## aqueous cleavage of the Si-H bond of SiH3-H by F⁻ with NH4⁺, associative reaction path, 1 M etchant as a preformed complex, 3 added explicit waters
ωB97M-V/C-PCM//B3LYP-D4 results
remark: this method missed its lab check
relative Gibbs energy of the pre-reactive complex (25 °C, separated reactants as zero): 31.0 kJ mol⁻¹
first transition-state free energy referenced to the reactants at infinite separation (silicon–fluorine bond formation, 25 °C): 59.7 kJ mol⁻¹
Gibbs free energy change for forming the intermediate adduct from the separated reactants at 25 °C: 51.3 kJ mol⁻¹
ΔG‡ of TS2 (Si–H scission with H transfer, 25 °C) measured from the separated reactants: 84.7 kJ mol⁻¹
relative Gibbs energy of the post-reaction complex (25 °C, separated reactants as zero): -35.2 kJ mol⁻¹

## HF$_2$⁻ attack on Si(OH)$_3$-OH in aqueous solution with Si–O bond cleavage, plus 6 explicit H2O, etchant conc. 1 M, proceeding associatively
ωB97M-V/SMD//B3LYP-D4 results
remark: this method missed its lab check
relative Gibbs energy of the pre-reactive complex (25 °C, separated reactants as zero): 21.9 kJ mol⁻¹
first transition-state free energy referenced to the reactants at infinite separation (silicon–fluorine bond formation, 25 °C): 53.0 kJ mol⁻¹
G(first intermediate, adduct) − G(separated reactants) at 25 °C: 42.8 kJ mol⁻¹
ΔG(IM2) relative to isolated reactants (adduct, T = 25 °C): 23.2 kJ mol⁻¹
free energy of the third transition state (Si-O bond breaking) with respect to the isolated reactants at 25 °C: 27.7 kJ mol⁻¹
relative Gibbs energy of the post-reaction complex (25 °C, separated reactants as zero): -1.9 kJ mol⁻¹

## the aqueous oxidation of the Si-Si bond of SiHF-Si on an edge of a ten-atom cage cut from silicon and capped with H, as on a (100) face (a cluster model of silicon) by H2SO5, 3 further explicit waters, etchant at 1 mol/L, its parts already together, multistep oxidation
ωB97M-V/SMD//B3LYP-D4 results
remark: this method missed its lab check
relative Gibbs energy of the pre-reactive complex (25 °C, separated reactants as zero): 26.2 kJ mol⁻¹
ΔG$_{TS1}$ referenced to the separate reactants (Si–O bond making and H transfer, T = 25 °C): 82.1 kJ mol⁻¹
Gibbs free energy change for forming the intermediate adduct from the separated reactants at 25 °C: 72.9 kJ mol⁻¹
relative Gibbs energy of TS2 at 25 °C (forming Si-O, breaking Si-Si and O-O, transferring H, separated reactants = 0): 91.3 kJ mol⁻¹
relative Gibbs energy of the post-reaction complex (25 °C, separated reactants as zero): -481.5 kJ mol⁻¹

## cleavage of the Si–O bond in Si(C$_2$H$_5$)(CH$_3$)$_2$-OSiH$_3$ (a model cluster for a silylated oxide or low-k dielectric) by aqueous OH⁻, plus 3 explicit H2O, etchant conc. 1 M, proceeding associatively
r2SCAN-D4/SMD//B3LYP-D4 results
remark: this method missed its lab check
relative Gibbs energy of the pre-reactive complex (25 °C, separated reactants as zero): 28.7 kJ mol⁻¹
first transition-state free energy referenced to the reactants at infinite separation (silicon–oxygen bond formation, 25 °C): 70.2 kJ mol⁻¹
Gibbs free energy change for forming the intermediate adduct from the separated reactants at 25 °C: 68.3 kJ mol⁻¹
free energy of the second transition state (Si–O bond breaking) relative to the isolated reactants at 25 °C: 72.2 kJ mol⁻¹
relative Gibbs energy of the post-reaction complex (25 °C, separated reactants as zero): -2.6 kJ mol⁻¹

## aqueous Si-N bond scission in Si(NH$_2$)$_2$F-NHSiH$_3$ (a cluster representing silicon nitride) by H$_3$PO$_4$ in the presence of H$_3$O⁺, associative reaction path, 1 M etchant as a preformed complex, 3 added explicit waters
ωB97M-V/SMD//B3LYP-D4 results
remark: this method missed its lab check
relative Gibbs energy of the pre-reactive complex (25 °C, separated reactants as zero): -7.4 kJ mol⁻¹
G(first intermediate, adduct) − G(separated reactants) at 25 °C: -36.9 kJ mol⁻¹
G(TS2, 3 H transfers) − G(separated reactants) at 25 °C: -29.3 kJ mol⁻¹
ΔG(IM2) relative to isolated reactants (adduct, T = 25 °C): -76.5 kJ mol⁻¹
G(TS3, Si-O forming) − G(separated reactants) at 25 °C: -33.6 kJ mol⁻¹
G(INT3, adduct) − G(separated reactants) at 25 °C: -79.7 kJ mol⁻¹

## the aqueous cleavage of the Si-C bond of SiF3-C2H5 (a cluster model of a low-k film, as made or after a plasma) by F⁻, 3 further explicit waters, etchant at 1 mol/L, associative path
ωB97M-V/C-PCM//B3LYP-D4 results
remark: this method missed its lab check
relative Gibbs energy of the pre-reactive complex (25 °C, separated reactants as zero): 39.3 kJ mol⁻¹
Gibbs energy of the first transition state relative to the separated reactants (Si-F forms and Si-O forms, 25 °C): 93.6 kJ/mol
Gibbs free energy change for forming the intermediate adduct from the separated reactants at 25 °C: 15.2 kJ mol⁻¹
ΔG of TS2 vs. separated reactants (Si–C cleavage + H transfer, 25 °C): 117.1 kJ mol⁻¹
relative Gibbs energy of the post-reaction complex (25 °C, separated reactants as zero): -114.9 kJ mol⁻¹

## aqueous cleavage of the Si-H bond of SiH(CH3)2-H (a cluster model of hydrogen-rich SiC or SiCO) by F⁻, plus 3 explicit H2O, etchant conc. 1 M, proceeding associatively
PBE0-D3(BJ)/SMD//B3LYP-D4 results
remark: this method missed its lab check
relative Gibbs energy of the pre-reactive complex (25 °C, separated reactants as zero): 31.5 kJ mol⁻¹
first transition-state free energy referenced to the reactants at infinite separation (silicon–fluorine bond formation, 25 °C): 90.6 kJ mol⁻¹
relative free energy of the bond-cleaved second intermediate bearing a new group on its center (25 °C, sum of isolated reactants set to zero): 95.0 kJ mol⁻¹
ΔG(TS3, H transfer) vs. separated reactants at 25 °C: 98.8 kJ mol⁻¹
relative Gibbs energy of the post-reaction complex (25 °C, separated reactants as zero): 4.5 kJ mol⁻¹

## the aqueous cleavage of the Si-N bond of SiF3-NHSi(NH2)3 (a cluster model of silicon nitride) by water (helped by H3PO4), 3 further explicit waters, etchant at 1 mol/L, associative path
r2SCAN-D4/SMD//B3LYP-D4 results
remark: this method missed its lab check
relative Gibbs energy of the pre-reactive complex (25 °C, separated reactants as zero): -13.0 kJ mol⁻¹
first transition-state free energy referenced to the reactants at infinite separation (silicon–oxygen bond formation, 25 °C): 2.3 kJ mol⁻¹
G(first intermediate, adduct) − G(separated reactants) at 25 °C: -11.9 kJ mol⁻¹
ΔG(separated reactants → TS2) at 25 °C (H transfer): -11.0 kJ mol⁻¹
ΔG(IM2) relative to isolated reactants (adduct, T = 25 °C): -49.9 kJ mol⁻¹
ΔG(TS3, H transfer) vs. separated reactants at 25 °C: -37.0 kJ mol⁻¹

## the aqueous oxidation of the Ge-H bond of Ge(SiH3)3-H (a cluster model of SiGe) by H2O2 with HF, 3 further explicit waters, etchant at 1 mol/L, its parts already together, one-step oxidation
LC-ωPBE-D3(BJ)/SMD//B3LYP-D4 results
remark: this method missed its lab check
relative Gibbs energy of the pre-reactive complex (25 °C, separated reactants as zero): 24.1 kJ mol⁻¹
Gibbs energy of the transition state relative to the separated reactants (Ge-O forms, H-O forms, Ge-H breaks, O-O breaks and H transfer, 25 °C): 165.0 kJ mol⁻¹
relative Gibbs energy of the post-reaction complex (25 °C, separated reactants as zero): -335.0 kJ mol⁻¹

## Si–N bond cleavage by F⁻ in the silicon nitride cluster model Si(NH$_2$)$_3$-NH$_2$ in aqueous solution, microsolvated with 1 extra H2O, 1 mol·L⁻¹ etchant, associative (via adduct)
PBE0-D3(BJ)/SMD//B3LYP-D4 results
remark: this method missed its lab check; with so few waters the separated reactants lie too high, so the etchant seems too reactive
relative Gibbs energy of the pre-reactive complex (25 °C, separated reactants as zero): 16.5 kJ mol⁻¹
first transition-state free energy referenced to the reactants at infinite separation (silicon–fluorine bond formation, 25 °C): 54.8 kJ mol⁻¹
G(first intermediate, adduct) − G(separated reactants) at 25 °C: 30.9 kJ mol⁻¹
ΔG(separated reactants → TS2) at 25 °C (H transfer): 29.4 kJ mol⁻¹
ΔG(IM2) relative to isolated reactants (adduct, T = 25 °C): 31.0 kJ mol⁻¹
free energy of the third transition state (Si-N bond breaking) with respect to the isolated reactants at 25 °C: 64.4 kJ mol⁻¹

## Ti-N bond breaking by aqueous HF etchant on surface-oxidized Ti nitride (surface cluster model TiF$_3$-NH$_2$), plus 3 explicit H2O, etchant conc. 1 M, route beginning with attachment of the incoming group to the metal
ωB97M-V/SMD//B3LYP-D4 results
remark: this method missed its lab check; includes the metal's uptake of water; the metal may hold too few waters
relative Gibbs energy of the pre-reactive complex (25 °C, separated reactants as zero): -96.4 kJ mol⁻¹
ΔG$_{TS1}$ referenced to the separate reactants (Ti–F bond making and H transfer, T = 25 °C): -66.3 kJ mol⁻¹
Gibbs free energy of the intermediate (bond intact, new non-water ligand on the metal) relative to the separated reactants at 25 °C: -133.9 kJ mol⁻¹
free energy of the second transition state (Ti–N bond breaking) relative to the isolated reactants at 25 °C: -70.3 kJ mol⁻¹
relative Gibbs energy of the post-reaction complex (25 °C, separated reactants as zero): -141.7 kJ mol⁻¹

## Ge–Ge bond scission in the Ge model cluster GeH$_2$(GeH$_3$)–GeH$_3$ by F⁻(aq), no added explicit waters, c(etchant) = 1 mol dm⁻³, adduct-free direct pathway
DLPNO-CCSD(T)/CBS//B3LYP-D4 plus ωB97M-V/SMD solvation results
remark: this method missed its lab check; with so few waters the separated reactants lie too high, so the etchant seems too reactive
relative Gibbs energy of the pre-reactive complex (25 °C, separated reactants as zero): 17.3 kJ mol⁻¹
relative Gibbs energy of the post-reaction complex (25 °C, separated reactants as zero): 60.3 kJ mol⁻¹

## F⁻-mediated splitting of Si(OH)$_2$F-OSiH$_3$ (SiO$_2$ model cluster) at its Si–O bond under aqueous conditions, microsolvated with 1 extra H2O, 1 mol·L⁻¹ etchant, associative (via adduct)
DLPNO-CCSD(T)/CBS//B3LYP-D4 plus ωB97M-V/SMD solvation results
remark: this method missed its lab check; with so few waters the separated reactants lie too high, so the etchant seems too reactive
relative Gibbs energy of the pre-reactive complex (25 °C, separated reactants as zero): -23.5 kJ mol⁻¹
first transition-state free energy referenced to the reactants at infinite separation (silicon–fluorine bond formation, 25 °C): -5.9 kJ mol⁻¹
Gibbs free energy change for forming the intermediate adduct from the separated reactants at 25 °C: -42.6 kJ mol⁻¹
G$_{rel}$ of transition state 2 (H transfer and Si–O bond rupture, 25 °C, zero at the isolated reactants): 21.3 kJ mol⁻¹
relative Gibbs energy of the post-reaction complex (25 °C, separated reactants as zero): -30.8 kJ mol⁻¹

## the aqueous cleavage of the Zr-O bond of Zr(OH)3-OZr(OH)3 (a cluster model of ZrO2) by OH⁻, 2 further explicit waters, etchant at 1 mol/L, hydrolysis
LC-ωPBE-D3(BJ)/SMD//B3LYP-D4 results
remark: this method missed its lab check; includes the metal's uptake of water; the metal may hold too few waters; forms with a further bridge, which can be much lower, were left out
relative Gibbs energy of the pre-reactive complex (25 °C, separated reactants as zero): -90.8 kJ mol⁻¹
Gibbs free energy of activation for Zr–O bond cleavage at 25 °C relative to the separated reactants: -43.4 kJ mol⁻¹
relative Gibbs energy of the post-reaction complex (25 °C, separated reactants as zero): -56.6 kJ mol⁻¹

## H$_3$O⁺-assisted hydrolysis of MoO$_2$(OH)–OMoO$_2$OH (a cluster mimicking MoO$_3$) at the Mo–O bond in water, 1 extra explicit H2O, 1 M etchant, hydrolysis
r2SCAN-D4/SMD//B3LYP-D4 results
remark: this method missed its lab check; includes the metal's uptake of water; the metal may hold too few waters; with so few waters the separated reactants lie too high, so the etchant seems too reactive; forms with a further bridge, which can be much lower, were left out
relative Gibbs energy of the pre-reactive complex (25 °C, separated reactants as zero): 20.9 kJ mol⁻¹
relative Gibbs energy of the post-reaction complex (25 °C, separated reactants as zero): 52.8 kJ mol⁻¹

## wet-chemical oxidation of the Si-H bond in SiH(OH)$_2$-H with an aqueous H$_2$O$_2$ solution, microsolvated by 3 additional waters, 1 mol/L etchant, concerted oxidation
LC-ωPBE-D3(BJ)/SMD//B3LYP-D4 results
remark: this method missed its lab check
relative Gibbs energy of the pre-reactive complex (25 °C, separated reactants as zero): 25.3 kJ mol⁻¹
transition-state free energy relative to infinitely separated reactants at 25 °C (Si–O and H–O bonds form as Si–H and O–O bonds break): 131.8 kJ mol⁻¹
relative Gibbs energy of the post-reaction complex (25 °C, separated reactants as zero): -437.6 kJ mol⁻¹

## aqueous oxidation of the Si-As bond of SiF3-AsH2 (a cluster model of arsenic-doped silicon) by H2O2, 3 additional explicit water molecules, 1 M etchant, stepwise oxidation
ωB97M-V/C-PCM//B3LYP-D4 results
remark: this method missed its lab check
relative Gibbs energy of the pre-reactive complex (25 °C, separated reactants as zero): 35.0 kJ mol⁻¹
ΔG$_{TS1}$ referenced to the separate reactants (Si–O bond making and H transfer, T = 25 °C): 47.3 kJ mol⁻¹
Gibbs free energy change for forming the intermediate adduct from the separated reactants at 25 °C: 42.9 kJ mol⁻¹
free energy of the second transition state (formation of the As-O bond, cleavage of the Si-As and O-O bonds and hydrogen transfer) with respect to the isolated reactants at 25 °C: 75.8 kJ mol⁻¹
relative Gibbs energy of the post-reaction complex (25 °C, separated reactants as zero): -364.2 kJ mol⁻¹

## aqueous Sn(OH)F$_2$-OSn(OH)$_3$ + HF + H$_3$O⁺ reaction (Sn–O cleavage, SnO$_2$ cluster model), explicit solvation by 3 extra waters, 1 molar etchant in preassociated form, bond from metal to entering group formed first
r2SCAN-D4/SMD//B3LYP-D4 results
remark: this method missed its lab check; includes the metal's uptake of water; the metal may hold too few waters; forms with a further bridge, which can be much lower, were left out
relative Gibbs energy of the pre-reactive complex (25 °C, separated reactants as zero): -162.3 kJ mol⁻¹
Gibbs free energy of the intermediate (bond intact, new non-water ligand on the metal) relative to the separated reactants at 25 °C: -188.2 kJ mol⁻¹
free energy of the second transition state (Sn–O bond breaking) relative to the isolated reactants at 25 °C: -119.4 kJ mol⁻¹
relative Gibbs energy of the post-reaction complex (25 °C, separated reactants as zero): -179.2 kJ mol⁻¹

## the aqueous cleavage of the Zr-O bond of Zr(OSiH3)2(OH)-OSiH3 (a cluster model of a silicate of Zr) by water, 3 further explicit waters, in pure water, hydrolysis
ωB97M-V/SMD//B3LYP-D4 results
remark: this method missed its lab check; includes the metal's uptake of water; the metal may hold too few waters; forms with a further bridge, which can be much lower, were left out
relative Gibbs energy of the pre-reactive complex (25 °C, separated reactants as zero): -28.1 kJ mol⁻¹
Gibbs free energy of activation for Zr–O bond cleavage at 25 °C relative to the separated reactants: 23.9 kJ mol⁻¹
relative Gibbs energy of the post-reaction complex (25 °C, separated reactants as zero): -3.2 kJ mol⁻¹

## HF/H$_3$O⁺-mediated cleavage of the Ge–N bond in aqueous solution (oxidised germanium nitride surface modelled as a GeF$_3$-NHGe(OH)$_3$ cluster), associative reaction path, 1 M etchant as a preformed complex, 3 added explicit waters
ωB97M-V/SMD//B3LYP-D4 results
remark: this method missed its lab check
relative Gibbs energy of the pre-reactive complex (25 °C, separated reactants as zero): 30.5 kJ mol⁻¹
G(first intermediate, adduct) − G(separated reactants) at 25 °C: 4.0 kJ mol⁻¹
G(TS2, 3 H transfers) − G(separated reactants) at 25 °C: 11.5 kJ mol⁻¹
ΔG(IM2) relative to isolated reactants (adduct, T = 25 °C): -15.8 kJ mol⁻¹
Gibbs free energy at 25 °C of the 3rd activated complex (Ge-F bond making plus 2 hydrogen transfers) minus that of the isolated reactants: -9.1 kJ mol⁻¹
G(INT3, adduct) − G(separated reactants) at 25 °C: -65.2 kJ mol⁻¹

## aqueous InCl$_2$(H$_2$O)-OIn(OH)$_2$(H$_2$O) + HF + H$_3$O⁺ reaction (In–O cleavage, In$_2$O$_3$ cluster model), explicit solvation by 3 extra waters, 1 molar etchant in preassociated form, bond from metal to entering group formed first
LC-ωPBE-D3(BJ)/SMD//B3LYP-D4 results
remark: this method missed its lab check; a structure keeps a stray imaginary mode; includes the metal's uptake of water; the metal may hold too few waters; forms with a further bridge, which can be much lower, were left out
relative Gibbs energy of the pre-reactive complex (25 °C, separated reactants as zero): -107.4 kJ mol⁻¹

## aqueous cleavage of the Si-O bond of Si(OH)3-OSO2OH (a cluster model of SiO2 in sulfuric acid) by H2PO4⁻, plus 3 explicit H2O, etchant conc. 1 M, proceeding associatively
ωB97M-V/SMD//B3LYP-D4 results
remark: this method missed its lab check
relative Gibbs energy of the pre-reactive complex (25 °C, separated reactants as zero): -63.5 kJ mol⁻¹
first transition-state free energy referenced to the reactants at infinite separation (silicon–oxygen bond formation, 25 °C): -38.2 kJ mol⁻¹
Gibbs free energy change for forming the intermediate adduct from the separated reactants at 25 °C: -53.0 kJ mol⁻¹
free energy of the second transition state (Si–O bond breaking) relative to the isolated reactants at 25 °C: -36.3 kJ mol⁻¹
relative Gibbs energy of the post-reaction complex (25 °C, separated reactants as zero): -87.5 kJ mol⁻¹

## Ga-N bond breaking by H$_3$PO$_4$(aq) in GaN modeled as a GaF$_2$(H$_2$O)-NHGa(OH)$_2$(H$_2$O) cluster, plus 3 explicit H2O, etchant conc. 1 M, route beginning with attachment of the incoming group to the metal
r2SCAN-D4/SMD//B3LYP-D4 results
remark: this method missed its lab check; includes the metal's uptake of water; the metal may hold too few waters; forms with a further bridge, which can be much lower, were left out
relative Gibbs energy of the pre-reactive complex (25 °C, separated reactants as zero): -45.3 kJ mol⁻¹
first transition-state free energy referenced to the reactants at infinite separation (gallium–oxygen bond formation, 25 °C): -23.1 kJ mol⁻¹
Gibbs free energy of the intermediate (bond intact, new non-water ligand on the metal) relative to the separated reactants at 25 °C: -58.9 kJ mol⁻¹
free energy of the second transition state (Ga–N bond breaking and 2 hydrogen transfers) with respect to the isolated reactants at 25 °C: 6.8 kJ mol⁻¹
relative Gibbs energy of the post-reaction complex (25 °C, separated reactants as zero): -86.7 kJ mol⁻¹

## the aqueous cleavage of the Si-N bond of Si(NH2)3-NHSi(OH)3 (a cluster model of silicon nitride) by HF with H3O⁺, 3 further explicit waters, etchant at 1 mol/L, its parts already together, associative path
ωB97M-V/C-PCM//B3LYP-D4 results
remark: this method missed its lab check
relative Gibbs energy of the pre-reactive complex (25 °C, separated reactants as zero): -50.4 kJ mol⁻¹

## reaction in water of the H$_2$PO$_4$⁻ anion with the silicon nitride model compound Si(NH$_2$)F$_2$-N(SiH$_3$)$_2$ to break the Si–N bond, plus 3 explicit H2O, etchant conc. 1 M, proceeding associatively
ωB97M-V/C-PCM//B3LYP-D4 results
remark: this method missed its lab check
relative Gibbs energy of the pre-reactive complex (25 °C, separated reactants as zero): 27.0 kJ mol⁻¹
G(first intermediate, adduct) − G(separated reactants) at 25 °C: -8.5 kJ mol⁻¹
G(TS2, 2 H transfers) − G(separated reactants) at 25 °C: 10.5 kJ mol⁻¹
ΔG(IM2) relative to isolated reactants (adduct, T = 25 °C): -26.1 kJ mol⁻¹
G(TS3, Si-O forming) − G(separated reactants) at 25 °C: -5.7 kJ mol⁻¹
G(INT3, adduct) − G(separated reactants) at 25 °C: -29.0 kJ mol⁻¹

## the aqueous cleavage of the Ge-O bond of Ge(OH)3-OSiH3 (a cluster model of SiGe's oxide) by acid hydrolysis with H3O⁺, 4 further explicit waters, etchant at 1 mol/L, associative path
PBE0-D3(BJ)/SMD//B3LYP-D4 results
remark: this method missed its lab check; probably too high, as the hydronium must stay beside the bond
relative Gibbs energy of the pre-reactive complex (25 °C, separated reactants as zero): 18.0 kJ mol⁻¹
first transition-state free energy referenced to the reactants at infinite separation (germanium–oxygen bond formation, 25 °C): 41.5 kJ mol⁻¹
G(first intermediate, adduct) − G(separated reactants) at 25 °C: 40.1 kJ mol⁻¹
ΔG(separated reactants → TS2) at 25 °C (H transfer): 49.5 kJ mol⁻¹
ΔG(IM2) relative to isolated reactants (adduct, T = 25 °C): 46.0 kJ mol⁻¹
G(INT3, adduct) − G(separated reactants) at 25 °C: 52.0 kJ mol⁻¹

## Si–Si bond cleavage in the silicon cluster model SiH(SiH$_3$)F-SiH$_3$ by OH⁻ in the presence of N(CH$_3$)$_4$⁺ in aqueous solution, associative reaction path, 1 M etchant as a preformed complex, 3 added explicit waters
PBE0-D3(BJ)/SMD//B3LYP-D4 results
remark: this method missed its lab check
relative Gibbs energy of the pre-reactive complex (25 °C, separated reactants as zero): 30.5 kJ mol⁻¹
Gibbs free energy change for forming the intermediate adduct from the separated reactants at 25 °C: -17.5 kJ mol⁻¹
free-energy change at 25 °C on going from the separated reactants to the second transition state (in which Si–Si breaks and H is transferred): 13.3 kJ mol⁻¹
relative Gibbs energy of the post-reaction complex (25 °C, separated reactants as zero): -98.8 kJ mol⁻¹

## SnF$_3$-NHSn(OH)$_3$ + H$_2$O$_2$ reaction (aq, Sn–N cleavage, O–O retained, cluster model of oxidized Sn nitride surface), plus 3 explicit H2O, etchant conc. 1 M, route beginning with attachment of the incoming group to the metal
r2SCAN-D4/SMD//B3LYP-D4 results
remark: this method missed its lab check; includes the metal's uptake of water; the metal may hold too few waters; forms with a further bridge, which can be much lower, were left out
relative Gibbs energy of the pre-reactive complex (25 °C, separated reactants as zero): -181.5 kJ mol⁻¹
first transition-state free energy referenced to the reactants at infinite separation (tin–oxygen bond formation, 25 °C): -141.2 kJ mol⁻¹
ΔG for forming the first intermediate, with the bond unbroken and a new non-water ligand on the metal, from the separate reactants at 25 °C: -187.4 kJ mol⁻¹
ΔG(separated reactants → TS2) at 25 °C (H transfer): -175.0 kJ mol⁻¹
second-intermediate free energy referenced to the free reactants (bond not yet broken, entering group other than water bonded to the metal, 25 °C): -185.5 kJ mol⁻¹
free energy of the third transition state (Sn-N bond breaking) with respect to the isolated reactants at 25 °C: -104.7 kJ mol⁻¹

## Si-O scission by OH⁻(aq) in SiF$_3$-OAl(OH)$_2$(H$_2$O) (Al silicate cluster), plus 3 explicit H2O, etchant conc. 1 M, proceeding associatively
ωB97M-V/C-PCM//B3LYP-D4 results
remark: this method missed its lab check; includes the metal's uptake of water; the metal may hold too few waters; forms with a further bridge, which can be much lower, were left out
relative Gibbs energy of the pre-reactive complex (25 °C, separated reactants as zero): -88.1 kJ mol⁻¹
first transition-state free energy referenced to the reactants at infinite separation (silicon–oxygen bond formation, 25 °C): -81.1 kJ mol⁻¹
G(first intermediate, adduct) − G(separated reactants) at 25 °C: -85.4 kJ mol⁻¹
G(TS2, 2 H transfers) − G(separated reactants) at 25 °C: -65.7 kJ mol⁻¹
ΔG(IM2) relative to isolated reactants (adduct, T = 25 °C): -85.0 kJ mol⁻¹
ΔG(TS3, H transfer) vs. separated reactants at 25 °C: -75.4 kJ mol⁻¹

## Si-O bond-breaking step in wet etching of SiO$_2$ (modeled by the Si(OH)$_2$F-OSiH$_3$ cluster) by liquid water, with 1 more explicit water, in pure H2O, adduct-forming associative path
ωB97M-V/SMD//B3LYP-D4 results
remark: this method missed its lab check
relative Gibbs energy of the pre-reactive complex (25 °C, separated reactants as zero): 8.4 kJ mol⁻¹
first transition-state free energy referenced to the reactants at infinite separation (silicon–oxygen bond formation, 25 °C): 37.9 kJ mol⁻¹
G(first intermediate, adduct) − G(separated reactants) at 25 °C: 36.7 kJ mol⁻¹
G(TS2, 2 H transfers) − G(separated reactants) at 25 °C: 80.7 kJ mol⁻¹
relative Gibbs energy of the post-reaction complex (25 °C, separated reactants as zero): 26.2 kJ mol⁻¹

## In-N bond breaking by HCl(aq) in InN modeled as an InCl$_2$(H$_2$O)-NHIn(OH)$_2$(H$_2$O) cluster, explicit solvation by 3 extra waters, 1 molar etchant in preassociated form, bond from metal to entering group formed first
PBE0-D3(BJ)/SMD//B3LYP-D4 results
remark: this method missed its lab check; includes the metal's uptake of water; the metal may hold too few waters; forms with a further bridge, which can be much lower, were left out
relative Gibbs energy of the pre-reactive complex (25 °C, separated reactants as zero): -54.6 kJ mol⁻¹
first transition-state free energy referenced to the reactants at infinite separation (indium–chlorine bond formation, 25 °C): -33.7 kJ mol⁻¹
Gibbs free energy of the intermediate (bond intact, new non-water ligand on the metal) relative to the separated reactants at 25 °C: -61.6 kJ mol⁻¹
free energy of the second transition state (In–N bond breaking and 2 hydrogen transfers) with respect to the isolated reactants at 25 °C: -1.0 kJ mol⁻¹
relative Gibbs energy of the post-reaction complex (25 °C, separated reactants as zero): -74.2 kJ mol⁻¹

## Ta-N bond breaking by aqueous HF etchant on surface-oxidized Ta nitride (surface cluster model TaO(OH)$_2$-NHTaO(OH)$_2$), plus 3 explicit H2O, etchant conc. 1 M, route beginning with attachment of the incoming group to the metal
LC-ωPBE-D3(BJ)/SMD//B3LYP-D4 results
remark: this method missed its lab check; includes the metal's uptake of water; the metal may hold too few waters; forms with a further bridge, which can be much lower, were left out
relative Gibbs energy of the pre-reactive complex (25 °C, separated reactants as zero): -113.1 kJ mol⁻¹
ΔG$_{TS1}$ referenced to the separate reactants (Ta–F bond making and H transfer, T = 25 °C): -99.4 kJ mol⁻¹
Gibbs free energy of the intermediate (bond intact, new non-water ligand on the metal) relative to the separated reactants at 25 °C: -167.6 kJ mol⁻¹
G$_{rel}$ of transition state 2 (H transfer and Ta–N bond rupture, 25 °C, zero at the isolated reactants): -109.8 kJ mol⁻¹